Simulation summary

Boltzmann equation in the hybrid HSE06 gives Pb₂CrVO₇F [#4] (temperature: 300) a mean width of the phonons, as a share of their frequency, in HSE06 at 300 K of 13.2 %.

Boltzmann equation in the hybrid HSE06 gives Cu₃TiTa₃O₁₁ [#167] (temperature: 300) a mean width of the phonons, as a share of their frequency, in HSE06 at 300 K of 15.3 %.